Simulation summary

- AgCo3CrSe5 (Cm): r2SCAN meta-GGA maximum atomic magnetic moment μ_max 2.93 μ_B, saturation magnetic polarisation Js 0.00 T, ferromagnetic stabilization energy relative to the lowest competing magnetic order -107 meV per magnetic atom
- YNiO3 (R-3): r2SCAN+U maximum atomic magnetic moment μ_max 1.47 μ_B, saturation magnetic polarisation Js 0.22 T, ferromagnetic stabilization energy relative to the lowest competing magnetic order 27 meV per magnetic atom [expt.: YNiO3 (monoclinic perovskite, P21/c): ordered moment = 0.7 μB (for Ni, Ni4+ site of charge-disproportionated structure)]